Simulation summary

InZnNbMg in Pmmm, #47 | DFT (r2SCAN) | unscreened plasma energy of free electrons 4.16 eV | least unscreened plasma energy over polarisations 3.99 eV | lowest plasmon 14.26 eV | sunlight absorbed by an opaque piece 52 % | daylight through a 10 nm film 28 % | width of hyperbolic range 0.00 eV
ScPt6Cu5 in P2/m | DFT (r2SCAN) | unscreened plasma energy of free electrons 5.11 eV | least unscreened plasma energy over polarisations 4.54 eV | plasmonic quality −ε1/ε2 at 633 nm 0.42 | sunlight absorbed by an opaque piece 34 % | daylight through a 10 nm film 26 % | width of hyperbolic range 0.00 eV
Ta9Rh2S6 in P-62m, #189 | DFT (r2SCAN) | unscreened plasma energy of free electrons 1.92 eV | least unscreened plasma energy over polarisations 1.17 eV | lowest plasmon 21.56 eV | sunlight absorbed by an opaque piece 49 % | daylight through a 10 nm film 25 % | width of hyperbolic range 0.00 eV
Pt3Y2La2 in I2_13, #199 | DFT (r2SCAN) | unscreened plasma energy of free electrons 1.81 eV | lowest plasmon 11.70 eV | plasmonic quality −ε1/ε2 at 633 nm 0.61 | sunlight absorbed by an opaque piece 41 % | daylight through a 10 nm film 38 % | mean interband ε2 from 800 to 2500 nm 44
Zr2BCl2 in R-3m, #166 | r²SCAN+rVV10 | unscreened plasma energy of free electrons 3.83 eV | least unscreened plasma energy over polarisations 0.40 eV | lowest plasmon 6.19 eV | interband onset 1.12 eV | sunlight absorbed by an opaque piece 62 % | daylight through a 10 nm film 70 %
Y2CoZnC in P4/mmm | DFT (r2SCAN) | unscreened plasma energy of free electrons 3.16 eV | least unscreened plasma energy over polarisations 2.95 eV | lowest plasmon 14.55 eV | sunlight absorbed by an opaque piece 48 % | daylight through a 10 nm film 26 % | width of hyperbolic range 0.00 eV
Ca3IrIn in Fmmm | DFT (r2SCAN) | unscreened plasma energy of free electrons 3.84 eV | least unscreened plasma energy over polarisations 2.88 eV | lowest plasmon 10.96 eV | plasmonic quality −ε1/ε2 at 633 nm 0.51 | sunlight absorbed by an opaque piece 41 % | daylight through a 10 nm film 38 %
Cu6Zn2Si in C2/m | DFT (r2SCAN) | unscreened plasma energy of free electrons 7.66 eV | least unscreened plasma energy over polarisations 6.78 eV | lowest plasmon 15.74 eV | plasmonic quality −ε1/ε2 at 633 nm 1.2 | sunlight absorbed by an opaque piece 24 % | daylight through a 10 nm film 35 %
Pt3MgY2Si4 in P-4m2, #115 | DFT (r2SCAN) | unscreened plasma energy of free electrons 4.79 eV | least unscreened plasma energy over polarisations 3.07 eV | lowest plasmon 17.46 eV | sunlight absorbed by an opaque piece 45 % | daylight through a 10 nm film 35 % | width of hyperbolic range 0.00 eV
Sc10C3Bi4 in I4/mmm, #139 | DFT (r2SCAN) | unscreened plasma energy of free electrons 2.96 eV | least unscreened plasma energy over polarisations 1.79 eV | lowest plasmon 15.02 eV | sunlight absorbed by an opaque piece 55 % | daylight through a 10 nm film 44 % | width of hyperbolic range 0.00 eV
Zr6Hf2Mg in P-6m2, #187 | DFT (r2SCAN) | unscreened plasma energy of free electrons 3.23 eV | least unscreened plasma energy over polarisations 1.78 eV | lowest plasmon 15.97 eV | plasmonic quality −ε1/ε2 at 633 nm 0.24 | sunlight absorbed by an opaque piece 38 % | daylight through a 10 nm film 23 %
Cu2LaCa in Fm-3m, #225 | DFT (r2SCAN) | unscreened plasma energy of free electrons 4.38 eV | lowest plasmon 9.98 eV | sunlight absorbed by an opaque piece 41 % | daylight through a 10 nm film 35 % | mean interband ε2 from 800 to 2500 nm 30
Zn5Ca4Sr in P4/mmm, #123 | DFT (r2SCAN) | unscreened plasma energy of free electrons 5.53 eV | least unscreened plasma energy over polarisations 4.92 eV | lowest plasmon 9.56 eV | plasmonic quality −ε1/ε2 at 633 nm 0.27 | sunlight absorbed by an opaque piece 30 % | daylight through a 10 nm film 37 %
AgCu2NiSc4 in R-3m, #166 | DFT (r2SCAN) | unscreened plasma energy of free electrons 4.89 eV | least unscreened plasma energy over polarisations 4.75 eV | lowest plasmon 12.46 eV | plasmonic quality −ε1/ε2 at 633 nm 0.29 | sunlight absorbed by an opaque piece 40 % | daylight through a 10 nm film 51 %
IrRu2V in P1, #1 | DFT (r2SCAN) | unscreened plasma energy of free electrons 4.13 eV | least unscreened plasma energy over polarisations 3.73 eV | lowest plasmon 10.73 eV | sunlight absorbed by an opaque piece 31 % | daylight through a 10 nm film 7 % | width of hyperbolic range 0.00 eV
ZrScCSe in P6_3mc, #186 | DFT (r2SCAN) | unscreened plasma energy of free electrons 3.58 eV | least unscreened plasma energy over polarisations 1.16 eV | lowest plasmon 1.07 eV | width of clear window above plasmon 0.00 eV | sunlight absorbed by an opaque piece 59 % | daylight through a 10 nm film 35 %